[MEAM (force field)] Co9 Fe1 (space group #187), +4.5% uniaxial strain along [1-100]: average volume per atom = 11.3 Å3/atom
[r2SCAN] Ge3 O9 Ti2 Zr1 (space group #123): formation energy from the elements = -2.14 eV per atom
[PBEsol] P2 Pb2 S7 (space group #5), +0.5% uniaxial strain along [001] (remark: doubtful): effective mass of electrons = 1.15 m_e
[HSE06] Hf1 N8 Pb1 Si4 (space group #6), on the lattice of HfGeSi4N8: calculated E_gap = 2.50 eV